First-principles data

Li on Ga's site next to Si on Ga's site in β-Ga2O3 [C2/m] (charge 0, spin 1/2, on the Ga site with 4 O at a mean 1.84 Å and the Ga site with 4 O at a mean 1.84 Å, about C1 symmetry, nucleus: Li with 4 O at 1.86 to 1.99 Å, part of the defect, 1.99 Å from the atom with the most spin) was studied in r²SCAN on HSE06 geometries, where its ⁷Li isotropic hyperfine coupling constant equals -2.98 MHz, its lithium-7 axial hyperfine parameter (A∥ − a$_{iso}$)/2 equals 2.29 MHz, its ⁷Li quadrupole coupling constant (QCC) equals 0.19 MHz and its atomic spin population (Voronoi partitioning) equals -0.005 electrons.

Within r²SCAN on HSE06 geometries, a defect pair of lithium substituting for aluminum and scandium substituting for aluminum in aluminum nitride (AlN) (charge 0, spin 1, about Cs symmetry, nucleus: Li with 4 N at 1.91 to 2.16 Å, part of the defect, 2.15 Å from the atom with the most spin) is found to have a ⁷Li isotropic hyperfine coupling constant of -7.91 MHz, a lithium-7 axial hyperfine parameter (A∥ − a$_{iso}$)/2 of -1.39 MHz, a ⁷Li quadrupole coupling constant (QCC) of 0.32 MHz and an atomic spin population (Voronoi partitioning) of 0.060 electrons.